Computed values

Ni₃Se₅O (R3, no. 146); optB88-vdW; density of states within about 0.4 eV of the Fermi energy: 0.564 states/eV per atom
WC-type MoP; DFT-HSE06; density of states within about 0.4 eV of the Fermi energy: 0.313 states/eV per atom
MgHfAs₂ (C2/m, no. 12); MS-B86bl; density of states within about 0.4 eV of the Fermi energy: 0.184 states/eV per atom
GaBi (P4/nmm, no. 129); DFT-PBEsol (remark: doubtful); density of states within about 0.4 eV of the Fermi energy: 0.344 states/eV per atom
Ti2Ge2O7 (C2/m), on the lattice of Ti2Si2O7; PBEsol+SOC; density of states within about 0.4 eV of the Fermi energy: 0.466 states/eV per atom; maximum local spin moment: 0.829 μ_B; maximum magnitude of the site-projected orbital moment: 0.015 μ_B
Ag₅AuO₄ (C2/m, no. 12); DFT-PBEsol; density of states within about 0.4 eV of the Fermi energy: 0.510 states/eV per atom; arithmetic mean of the Voigt and Reuss shear moduli: 9.90 GPa; VRH Young's modulus: 27.87 GPa; frequency of the highest optical mode at Γ in the computed cell: 590.0 1/cm; enthalpy of mixing ΔH_mix from the R3̄m end members Au₃O₂ and Ag₃O₂: -10.94 meV atom⁻¹; ν_VRH: 0.407
ordered Hf₀.₅Zr₀.₅Ta₀.₅Nb₀.₅Ge (C2/c, no. 15); DFT-PBEsol; density of states within about 0.4 eV of the Fermi energy: 0.498 states/eV per atom; arithmetic mean of the Voigt and Reuss shear moduli: 68.76 GPa; VRH Young's modulus: 180.6 GPa; frequency of the highest optical mode at Γ in the computed cell: 280.6 1/cm; enthalpy of mixing ΔH_mix from the Immm end members Zr₂TaNbGe₂ and Hf₂TaNbGe₂: 0.387 meV atom⁻¹; ν_VRH: 0.314
VMoGe4 (C2/m); DFT (LDA); density of states within about 0.4 eV of the Fermi energy: 0.394 states/eV per atom
Hf₆Ag₅Au (Cmm2, no. 35); DFT-r2SCAN; density of states within about 0.4 eV of the Fermi energy: 0.475 states/eV per atom
Ni₄Al (I4/m, no. 87); DFT-PBEsol; density of states within about 0.4 eV of the Fermi energy: 1.324 states/eV per atom
Fe₂Pt₂Ga (C2/m, no. 12); optB86b-vdW; density of states within about 0.4 eV of the Fermi energy: 0.775 states/eV per atom; spin polarization near the Fermi level: -44.32 %; maximum local spin moment: 2.612 μ_B
Ca₈Cd₃Ag (P422, no. 89); DFT-r2SCAN; density of states within about 0.4 eV of the Fermi energy: 0.781 states/eV per atom
LaPdGa (Imm2, no. 44); HISS; density of states within about 0.4 eV of the Fermi energy: 0.498 states/eV per atom
ZrTiMo2S8 (Cm); M11-L; density of states within about 0.4 eV of the Fermi energy: 0.538 states/eV per atom
HfPd (P2₁/m, no. 11); DFT-PBEsol; density of states within about 0.4 eV of the Fermi energy: 0.716 states/eV per atom
Y₂AgAuTe (Amm2, no. 38); DFT (LDA); density of states within about 0.4 eV of the Fermi energy: 0.854 states/eV per atom